Computed values

DFT (PBEsol) predicts that CoInSi in P2_1/m, monoclinic (remark: without LO-TO splitting) has an ω_max(Γ) of 408 cm⁻¹.

r2SCAN meta-GGA predicts that Nb2Pb in I4/mmm has a density of 10.94 g/cm³, an average nearest-neighbour interatomic distance of 2.920 Å, a lattice parameter a of 3.586 Å, a unit-cell edge length c of 9.277 Å and an avg. NN distance at the Pb site (10 neighbors) of 3.014 Å.